DFT results

We ran GGA-PBEsol on ordered BaAu₂SnSe₀.₅S₂.₅Te (P1) (constrained to the Ba₂Ag₄Sn₂SeS₅Te₂ lattice) and found that its mh* (harmonic average over directions) is 1.060 mₑ. We ran LDA on GaCuSi₂O₆ (R3) (under biaxial strain of +2% in the (0001) plane) (remark: doubtful) and found that its mh* (harmonic average over directions) is 3.813 mₑ. We ran GGA-PBEsol on CsZnP (P-6m2) (-0.8% uniaxial strain along [1-100]) and found that its mh* (harmonic average over directions) is 0.261 mₑ, its E(ε) − E(0) is 0.538 meV per atom and its uniaxial stress (tension positive) is -0.725 GPa. When FrRbNaSb (P-3m1) is calculated with TASK (remark: doubtful), the mh* (harmonic average over directions) is 1.284 mₑ. When Bi2Se3 (Pccn) is calculated with r2SCAN+D3(BJ), the mh* (harmonic average over directions) is 0.421 mₑ. Experimentally, Bi2Se3 (R-3m) has a hole mass of 0.12 m_e. When SrB₂PbS₆ (R3̄) is calculated with r²SCAN (remark: doubtful), the mh* (harmonic average over directions) is 0.860 mₑ. We ran GFN1-xTB (tight binding) on B₄SbAsP₂ (Pm) (shear strain of +3% between the [010] and [001] directions) and found that its mh* (harmonic average over directions) is 0.253 mₑ, its E(ε) − E(0) is 3.530 meV per atom and its σ_shear is 2.833 GPa. We ran GGA-PBEsol on K2NiF4-type Ca2GeO4 (I4/mmm) and found that its mh* (harmonic average over directions) is 1.224 mₑ. When C₁₆H₂₂Br₆F₂N₂Pb (P1̄) is calculated with rVV10 (remark: doubtful: two programs disagree under rVV10), the mh* (harmonic average over directions) is 1.993 mₑ. We ran GGA-PBEsol on TiAlLaO₅ (C2/c) ((001)-plane biaxial strain: +3%, cell clamped out of plane) (remark: doubtful) and found that its mh* (harmonic average over directions) is 3.841 mₑ. When LiRb₂NF₆ (Fm3̄m) is calculated with LDA (remark: doubtful), the mh* (harmonic average over directions) is 3.333 mₑ. When SnRhTiLi (F4̄3m) is calculated with MGGAC (remark: doubtful), the mh* (harmonic average over directions) is 0.944 mₑ. We ran GGA-PBEsol on InGaAl2N4 (C2/m) (remark: doubtful) and found that its mh* (harmonic average over directions) is 0.849 mₑ. We ran r²SCAN on HgPbSe₂ (Pnma) (remark: doubtful) and found that its mh* (harmonic average over directions) is 0.442 mₑ. We ran GGA-PBEsol on ordered Sc₀.₅Ga₀.₅N (Cm) (constrained to the ScAlN₂ lattice) and found that its mh* (harmonic average over directions) is 0.332 mₑ. We ran r²SCAN on HfLiRbF₆ (P312) (remark: doubtful) and found that its mh* (harmonic average over directions) is 5.907 mₑ.